Relaxed structures from a DFT study of SiH2CH3 adsorbed on Si-terminated tetragonal WSi2(112) precovered with 12.9 O per nm²

They can include metastable forms and reference structures, such as a clean host or a free molecule. Learned potentials proposed many of the starting structures, and made any amorphous part.

A slab (CH5O16Si61W24), relaxed in rev-vdW-DF2 with the first 48 atoms held:
107
Lattice="12.8777 0 0 -3.2607 9.6582 0 0 0 27.5" pbc="T T F"
Si 3.079 3.092 6
Si 9.518 3.092 6
Si -0.154 6.311 6
Si 6.285 6.311 6
Si 3.051 9.531 6
Si 9.49 9.531 6
Si 5.51 2.3 6.67
Si 11.949 2.3 6.67
Si 2.276 5.519 6.67
Si 8.715 5.519 6.67
Si -0.957 8.739 6.67
Si 5.482 8.739 6.67
W 1.479 1.485 7.322
W 7.918 1.485 7.322
W 4.685 4.705 7.322
W 11.124 4.705 7.322
W 1.451 7.924 7.322
W 7.89 7.924 7.322
Si 3.887 0.671 7.973
Si 10.326 0.671 7.973
Si 0.654 3.89 7.973
Si 7.093 3.89 7.973
Si 3.86 7.109 7.973
Si 10.299 7.109 7.973
Si 3.085 3.098 8.643
Si 9.524 3.098 8.643
Si -0.148 6.317 8.643
Si 6.29 6.317 8.643
Si 3.057 9.537 8.643
Si 9.496 9.537 8.643
W 5.493 2.283 9.294
W 11.932 2.283 9.294
W 2.26 5.503 9.294
W 8.699 5.503 9.294
W -0.973 8.722 9.294
W 5.465 8.722 9.294
Si 1.462 1.468 9.946
Si 7.901 1.468 9.946
Si 4.668 4.688 9.946
Si 11.107 4.688 9.946
Si 1.435 7.907 9.946
Si 7.874 7.907 9.946
Si 3.893 0.676 10.616
Si 10.332 0.676 10.616
Si 0.66 3.896 10.616
Si 7.099 3.896 10.616
Si 3.866 7.115 10.616
Si 10.304 7.115 10.616
W 3.081 3.092 11.225
W 9.512 3.083 11.186
W -0.142 6.319 11.219
W 6.276 6.316 11.195
W 3.059 9.525 11.201
W 9.494 9.537 11.222
Si 11.852 2.236 12.046
Si 5.489 2.325 11.993
Si 8.679 5.556 12.013
Si -0.98 8.801 12.049
Si 2.228 5.437 12.13
Si 5.422 8.674 12.065
Si 8.032 1.481 12.535
Si 4.801 4.698 12.522
Si 11.164 4.754 12.538
Si 1.577 1.595 12.629
Si 1.612 7.956 12.564
Si 7.99 7.964 12.568
W 7.195 3.849 13.126
W 10.361 7.12 13.129
W 10.298 0.584 13.215
W 3.976 0.703 13.183
W 0.499 3.901 13.213
W 3.945 6.971 13.283
O 5.846 0.727 14.491
O 9.064 3.861 14.489
O -0.655 7.115 14.565
Si 12.044 2.279 14.682
Si 6.889 5.642 14.695
O 5.852 6.917 14.673
Si -2.884 8.953 14.682
O 12.14 0.538 14.793
Si 2.474 8.761 14.771
Si 9.613 5.466 14.921
O 3.173 5.986 14.892
Si -0.155 8.721 14.948
Si 9.404 2.237 14.957
Si 6.566 2.251 14.974
Si 5.821 8.668 15.008
Si 3.794 2.401 15.08
Si 2.01 4.828 15.085
Si -0.448 5.47 15.086
O 4.067 8.451 15.072
O 2.795 3.496 15.744
O 8.173 5.96 15.688
O -1.588 9.273 15.68
O 7.97 1.917 15.83
O 10.819 2.486 15.835
O 5.221 2.651 15.9
O 10.952 5.283 15.883
O 1.266 8.465 15.87
O 0.839 5.426 16.145
H 8.081 8.585 17.176
Si 6.585 8.649 17.271
H 6.105 7.337 17.813
H 9.789 1.359 18.045
H 8.226 0.559 18.343
C 9.315 0.421 18.362
H 9.622 0.211 19.397

A slab (CH5O16Si61W24), relaxed in rev-vdW-DF2 with the first 48 atoms held:
107
Lattice="12.8777 0 0 -3.2607 9.6582 0 0 0 27.5" pbc="T T F"
Si 3.079 3.092 6
Si 9.518 3.092 6
Si -0.154 6.311 6
Si 6.285 6.311 6
Si 3.051 9.531 6
Si 9.49 9.531 6
Si 5.51 2.3 6.67
Si 11.949 2.3 6.67
Si 2.276 5.519 6.67
Si 8.715 5.519 6.67
Si -0.957 8.739 6.67
Si 5.482 8.739 6.67
W 1.479 1.485 7.322
W 7.918 1.485 7.322
W 4.685 4.705 7.322
W 11.124 4.705 7.322
W 1.451 7.924 7.322
W 7.89 7.924 7.322
Si 3.887 0.671 7.973
Si 10.326 0.671 7.973
Si 0.654 3.89 7.973
Si 7.093 3.89 7.973
Si 3.86 7.109 7.973
Si 10.299 7.109 7.973
Si 3.085 3.098 8.643
Si 9.524 3.098 8.643
Si -0.148 6.317 8.643
Si 6.29 6.317 8.643
Si 3.057 9.537 8.643
Si 9.496 9.537 8.643
W 5.493 2.283 9.294
W 11.932 2.283 9.294
W 2.26 5.503 9.294
W 8.699 5.503 9.294
W -0.973 8.722 9.294
W 5.465 8.722 9.294
Si 1.462 1.468 9.946
Si 7.901 1.468 9.946
Si 4.668 4.688 9.946
Si 11.107 4.688 9.946
Si 1.435 7.907 9.946
Si 7.874 7.907 9.946
Si 3.893 0.676 10.616
Si 10.332 0.676 10.616
Si 0.66 3.896 10.616
Si 7.099 3.896 10.616
Si 3.866 7.115 10.616
Si 10.304 7.115 10.616
W 9.525 3.083 11.182
W -0.16 6.328 11.187
W 6.275 6.326 11.223
W 3.063 9.53 11.183
W 9.499 9.536 11.211
W 3.107 3.122 11.253
Si 5.533 2.293 12.016
Si 8.703 5.567 12.021
Si 11.852 2.217 12.062
Si 2.15 5.487 12.053
Si -0.976 8.828 12.068
Si 5.375 8.663 12.162
Si 8.07 1.474 12.547
Si 4.908 4.629 12.494
Si 11.178 4.758 12.533
Si 1.578 7.952 12.545
Si 8.032 7.958 12.603
Si 1.654 1.596 12.672
W 7.247 3.838 13.129
W 10.408 7.123 13.138
W 10.32 0.551 13.235
W 4.045 0.674 13.186
W 0.522 3.877 13.174
W 3.789 6.936 13.262
O 6.052 0.625 14.459
O 9.148 3.866 14.461
O -0.511 7.082 14.555
Si -0.704 2.264 14.659
Si 6.891 5.652 14.709
O 12.374 0.572 14.794
O 3.197 5.84 14.763
O 5.859 6.936 14.8
Si 9.666 5.465 14.912
Si -2.781 8.857 14.919
Si 6.678 2.174 14.982
Si 9.497 2.248 14.955
Si 0.086 8.657 14.973
Si 3.006 8.687 14.99
Si 3.909 2.315 15.105
Si 2.028 4.651 15.054
Si -0.381 5.443 15.067
Si 5.993 8.651 15.206
O 8.216 5.936 15.669
O 10.942 2.501 15.789
O 2.92 3.425 15.768
O 1.541 8.418 15.816
O -1.367 9.178 15.75
O 8.09 1.983 15.862
O 5.335 2.544 15.92
O 11.014 5.288 15.871
O 4.426 8.794 15.863
O 0.913 5.328 16.123
H 8.943 8.392 16.41
Si 7.515 8.549 17.072
H 11.165 1.275 17.751
H 7.364 7.273 17.835
C 10.857 0.346 18.245
H 9.855 0.507 18.672
H 11.55 0.122 19.069

A slab (CH5O16Si61W24), relaxed in rev-vdW-DF2 with the first 48 atoms held:
107
Lattice="12.8777 0 0 -3.2607 9.6582 0 0 0 27.5" pbc="T T F"
Si 3.079 3.092 6
Si 9.518 3.092 6
Si -0.154 6.311 6
Si 6.285 6.311 6
Si 3.051 9.531 6
Si 9.49 9.531 6
Si 5.51 2.3 6.67
Si 11.949 2.3 6.67
Si 2.276 5.519 6.67
Si 8.715 5.519 6.67
Si -0.957 8.739 6.67
Si 5.482 8.739 6.67
W 1.479 1.485 7.322
W 7.918 1.485 7.322
W 4.685 4.705 7.322
W 11.124 4.705 7.322
W 1.451 7.924 7.322
W 7.89 7.924 7.322
Si 3.887 0.671 7.973
Si 10.326 0.671 7.973
Si 0.654 3.89 7.973
Si 7.093 3.89 7.973
Si 3.86 7.109 7.973
Si 10.299 7.109 7.973
Si 3.085 3.098 8.643
Si 9.524 3.098 8.643
Si -0.148 6.317 8.643
Si 6.29 6.317 8.643
Si 3.057 9.537 8.643
Si 9.496 9.537 8.643
W 5.493 2.283 9.294
W 11.932 2.283 9.294
W 2.26 5.503 9.294
W 8.699 5.503 9.294
W -0.973 8.722 9.294
W 5.465 8.722 9.294
Si 1.462 1.468 9.946
Si 7.901 1.468 9.946
Si 4.668 4.688 9.946
Si 11.107 4.688 9.946
Si 1.435 7.907 9.946
Si 7.874 7.907 9.946
Si 3.893 0.676 10.616
Si 10.332 0.676 10.616
Si 0.66 3.896 10.616
Si 7.099 3.896 10.616
Si 3.866 7.115 10.616
Si 10.304 7.115 10.616
W 9.523 3.083 11.183
W -0.159 6.324 11.188
W 6.273 6.328 11.225
W 3.064 9.53 11.182
W 9.503 9.535 11.216
W 3.106 3.119 11.252
Si 5.538 2.3 12.01
Si 8.698 5.568 12.021
Si 11.85 2.213 12.067
Si 2.15 5.478 12.06
Si -0.961 8.816 12.051
Si 5.372 8.666 12.173
Si 4.904 4.632 12.498
Si 11.178 4.746 12.533
Si 1.582 7.949 12.54
Si 8.071 1.481 12.554
Si 8.023 7.961 12.601
Si 1.646 1.591 12.66
W 7.243 3.849 13.138
W 10.412 7.117 13.126
W 10.32 0.558 13.241
W 4.05 0.678 13.171
W 0.517 3.87 13.183
W 3.784 6.935 13.26
O 6.026 0.632 14.438
O 9.14 3.867 14.482
O -0.521 7.083 14.554
Si -0.744 2.251 14.679
Si 6.897 5.673 14.741
Si -2.691 8.953 14.72
O 12.325 0.535 14.829
O 3.197 5.85 14.766
O 5.867 6.954 14.825
Si 9.664 5.468 14.923
Si 0.092 8.657 14.944
Si 6.662 2.177 14.981
Si 9.485 2.244 14.982
Si 2.962 8.692 14.966
Si 3.896 2.316 15.098
Si 2.026 4.662 15.057
Si -0.384 5.444 15.072
Si 5.962 8.665 15.28
O 8.229 5.963 15.69
O -1.359 9.236 15.674
O 10.921 2.477 15.831
O 2.911 3.428 15.761
O 1.517 8.421 15.813
O 4.356 8.782 15.842
O 8.066 1.972 15.863
O 5.319 2.541 15.917
O 11.014 5.29 15.874
O 0.912 5.34 16.125
H 9.266 7.903 17.204
H 12.478 0.02 17.498
Si 6.906 8.714 17.472
C 8.764 8.712 17.757
H 9.56 0.268 18.099
H 6.29 7.492 18.084
H 8.96 8.532 18.825
